DFT results

Formula & Symmetry & Method & Result \\
\hline
olivine MgLiAsO$_4$ & - & DFT-r2SCAN & rms displacement of Li along the a axis at 298 K 0.173 Å; rms displacement of Li along the b axis at 298 K 0.131 Å; √⟨u_c²⟩ of Li at 298 K 0.114 Å; rms displacement of Mg along the a axis at 298 K 0.074 Å; rms displacement of Mg along the b axis at 298 K 0.078 Å; √⟨u_c²⟩ of Mg at 298 K 0.079 Å \\
HgMgSi$_2$P$_4$ & I-4 & DFT-r2SCAN & √⟨u_c²⟩ of Mg at 298 K 0.116 Å; root mean square atomic displacement (Mg, ⊥ c, 298 K) 0.102 Å; √⟨u_c²⟩ of Hg at 298 K 0.129 Å; root mean square atomic displacement (Hg, ⊥ c, 298 K) 0.116 Å; √⟨u_c²⟩ of Si at 298 K 0.082 Å; root mean square atomic displacement (Si, ⊥ c, 298 K) 0.082 Å \\
yttrium fluorosulfide (YSF) & R-3m & DFT-r2SCAN & √⟨u_c²⟩ of Y at 298 K 0.093 Å; root mean square atomic displacement (Y, ⊥ c, 298 K) 0.080 Å; √⟨u_c²⟩ of S at 298 K 0.081 Å; root mean square atomic displacement (S, ⊥ c, 298 K) 0.095 Å; √⟨u_c²⟩ of F at 298 K 0.141 Å; root mean square atomic displacement (F, ⊥ c, 298 K) 0.091 Å \\
ScNiF$_6$ & R-3 & r2SCAN+U & √⟨u_c²⟩ of Ni at 298 K 0.076 Å; root mean square atomic displacement (Ni, ⊥ c, 298 K) 0.079 Å; √⟨u_c²⟩ of Sc at 298 K 0.079 Å; root mean square atomic displacement (Sc, ⊥ c, 298 K) 0.084 Å; √⟨u_c²⟩ of F at 298 K 0.117 Å; root mean square atomic displacement (F, ⊥ c, 298 K) 0.113 Å \\
La2OTe2 & Ibam & r2SCAN+rVV10 & rms displacement of Te along the a axis at 298 K 0.110 Å; rms displacement of Te along the b axis at 298 K 0.101 Å; √⟨u_c²⟩ of Te at 298 K 0.094 Å \\
La$_2$SiO$_4$CN$_2$ & P2$_1$/c & DFT-r2SCAN & rms displacement of La along the a axis at 298 K 0.076 Å; rms displacement of La along the b axis at 298 K 0.078 Å; √⟨u_c²⟩ of La at 298 K 0.078 Å; rms displacement of Si along the a axis at 298 K 0.070 Å; rms displacement of Si along the b axis at 298 K 0.069 Å; √⟨u_c²⟩ of Si at 298 K 0.073 Å \\
Gd$_2$ZnS$_2$O$_{14}$Te$_2$ & P-1 & DFT-r2SCAN & rms displacement of Te along the a axis at 298 K 0.080 Å; rms displacement of Te along the b axis at 298 K 0.087 Å; √⟨u_c²⟩ of Te at 298 K 0.081 Å; rms displacement of S along the a axis at 298 K 0.096 Å; rms displacement of S along the b axis at 298 K 0.081 Å; √⟨u_c²⟩ of S at 298 K 0.079 Å \\
strontium tetraborate (SrB$_4$O$_7$) & Pmn2$_1$ & DFT-r2SCAN & rms displacement of Sr along the a axis at 298 K 0.077 Å; rms displacement of Sr along the b axis at 298 K 0.080 Å; √⟨u_c²⟩ of Sr at 298 K 0.073 Å; rms displacement of B along the a axis at 298 K 0.058 Å; rms displacement of B along the b axis at 298 K 0.058 Å; √⟨u_c²⟩ of B at 298 K 0.058 Å \\
HfSrN$_2$ & P4/nmm & DFT-r2SCAN & √⟨u_c²⟩ of Sr at 298 K 0.079 Å; root mean square atomic displacement (Sr, ⊥ c, 298 K) 0.099 Å; √⟨u_c²⟩ of Hf at 298 K 0.060 Å; root mean square atomic displacement (Hf, ⊥ c, 298 K) 0.059 Å; √⟨u_c²⟩ of N at 298 K 0.093 Å; root mean square atomic displacement (N, ⊥ c, 298 K) 0.091 Å \\
suolunite (Ca2Si2O5(OH)2·H2O) & Fdd2 & DFT-r2SCAN & rms displacement of Ca along the a axis at 298 K 0.084 Å; rms displacement of Ca along the b axis at 298 K 0.085 Å; √⟨u_c²⟩ of Ca at 298 K 0.089 Å; rms displacement of H along the a axis at 298 K 0.160 Å; rms displacement of H along the b axis at 298 K 0.149 Å; √⟨u_c²⟩ of H at 298 K 0.140 Å \\
MgCs$_3$H$_5$ & I4/mcm & DFT-r2SCAN & √⟨u_c²⟩ of Cs at 298 K 0.183 Å; root mean square atomic displacement (Cs, ⊥ c, 298 K) 0.177 Å; √⟨u_c²⟩ of Mg at 298 K 0.141 Å; root mean square atomic displacement (Mg, ⊥ c, 298 K) 0.161 Å; √⟨u_c²⟩ of H at 298 K 0.242 Å; root mean square atomic displacement (H, ⊥ c, 298 K) 0.246 Å \\
protoenstatite (magnesium metasilicate) & - & DFT-r2SCAN & rms displacement of O along the a axis at 298 K 0.077 Å; rms displacement of O along the b axis at 298 K 0.088 Å; √⟨u_c²⟩ of O at 298 K 0.077 Å \\
Ca2ZrSi4O12 & P21/m & DFT-r2SCAN & rms displacement of Ca along the a axis at 298 K 0.091 Å; rms displacement of Ca along the b axis at 298 K 0.091 Å; √⟨u_c²⟩ of Ca at 298 K 0.097 Å; rms displacement of Zr along the a axis at 298 K 0.070 Å; rms displacement of Zr along the b axis at 298 K 0.066 Å; √⟨u_c²⟩ of Zr at 298 K 0.066 Å \\
AlAgGeO$_4$ & I-4 & DFT-r2SCAN & √⟨u_c²⟩ of O at 298 K 0.116 Å; root mean square atomic displacement (O, ⊥ c, 298 K) 0.101 Å \\
Ca2BeSi2O7 & P-421m & DFT-r2SCAN & √⟨u_c²⟩ of Ca at 298 K 0.079 Å; root mean square atomic displacement (Ca, ⊥ c, 298 K) 0.090 Å; √⟨u_c²⟩ of Be at 298 K 0.082 Å; root mean square atomic displacement (Be, ⊥ c, 298 K) 0.075 Å; √⟨u_c²⟩ of Si at 298 K 0.062 Å; root mean square atomic displacement (Si, ⊥ c, 298 K) 0.064 Å \\
SrAg2V4O12 & P4/nbm & DFT-r2SCAN & √⟨u_c²⟩ of Ag at 298 K 0.119 Å; root mean square atomic displacement (Ag, ⊥ c, 298 K) 0.130 Å; √⟨u_c²⟩ of Sr at 298 K 0.099 Å; root mean square atomic displacement (Sr, ⊥ c, 298 K) 0.091 Å; √⟨u_c²⟩ of V at 298 K 0.094 Å; root mean square atomic displacement (V, ⊥ c, 298 K) 0.091 Å \\